Calculated properties

hcp Co (space group P63/mmc), (0001) surface, 14.1 Å film by DFT-PBEsol → net magnetic moment 1.66 μB per atom
tetrataenite (NiFe), (110) face, 3.5 Å film by DFT-r2SCAN → net magnetic moment 1.91 μB per atom
MnCoPb (space group P63/mmc), (11-20) surface, 6.7 Å film by DFT-PBE → net magnetic moment 1.65 μB per atom
L21 Ru₂FeSn, (110) face, 6.5 Å film by DFT-r2SCAN → net magnetic moment 1.10 μB per atom
TiAu₂, (001)-oriented slab, about 13 Å thick by LDA (VWN) (remark: doubtful) → net magnetic moment 0.00 μB per atom
rhombohedral cobalt aluminide (space group No. 166), (11-20) face, 5.4 Å film by DFT-PBEsol → net magnetic moment 0.36 μB per atom
orthorhombic Fe₃Pd (space group No. 65), (010) face, 4.2 Å film by WC → net magnetic moment 2.24 μB per atom
orthorhombic Fe₃Ni₂ (space group No. 71), (001) face, 19.7 Å film by DFT-PBEsol → net magnetic moment 1.81 μB per atom
CrMnSe2 (space group P-3m1), (10-10) surface, 13.2 Å film by DFT-PBE (remark: not the ground state) → net magnetic moment 1.94 μB per atom
orthorhombic MnCoF₄ (space group No. 65), (100) face, 10.1 Å film by DFT-PBEsol (remark: not the ground state) → net magnetic moment 1.30 μB per atom
trigonal CoCu (space group No. 164), (10-10) face, 4.3 Å film by DFT (LDA) → net magnetic moment 0.85 μB per atom
orthorhombic FeCoP (space group No. 62), (001) face, 12.9 Å film by DFT-PBEsol → net magnetic moment 0.68 μB per atom
B2 CoFe, (110) face, 15.8 Å film by DFT (LDA) → net magnetic moment 2.20 μB per atom
orthorhombic vanadium(III) oxychloride (space group No. 59) by DFT-HSE06 → net magnetic moment 0.67 μB per atom
tetragonal CaCo₂As₂ (space group No. 139), (101) face, 3.7 Å film by DFT-PBE → net magnetic moment 0.00 μB per atom
vanadium dioxide, (100)-oriented slab, about 11 Å thick by RPBE → net magnetic moment 0.33 μB per atom
TiV3O8 (space group P2/m) by DFT-r2SCAN → net magnetic moment 0.25 μB per atom
cadmium oxide, (001)-oriented slab, about 7 Å thick, with Mn for the outermost Cd by revPBE → net magnetic moment 1.67 μB per atom
CdI2-type iron(II) bromide, ultrathin sheet, 5 layers by r²SCAN+rVV10 → net magnetic moment 1.33 μB per atom
tetragonal VCr₂O₆ (space group No. 136), (001) face, 12.8 Å film by RPBE → net magnetic moment 0.56 μB per atom
MnBi (space group P63/mmc) by DFT-PBE → net magnetic moment 1.73 μB per atom [experiment: saturation moment per atom = 1.9 μB (low-temperature phase (LTP), low temperature, approximate, magnetometer)]
hexagonal Fe₃Ge, (0001) face, 8.3 Å film by DFT-PBE → net magnetic moment 1.60 μB per atom
orthorhombic Ti₃Co₂NiGe₃ (space group No. 38) by DFT-PBE → net magnetic moment 0.10 μB per atom
orthorhombic MnIrSi (space group No. 62) by DFT-PBEsol → net magnetic moment 1.07 μB per atom